Calculated properties

crystal, symmetry, system, functional, mean nearest-neighbour distance [angstrom], minimum distance from Li to its nearest neighbors [angstrom], longest center-to-vertex distance in the Li coordination polyhedron [angstrom]
LiIrTe2, P-3m1, under +6.75% shear between [11-20] and [1-100], DFT-r2SCAN, 2.726, 2.902, 3.018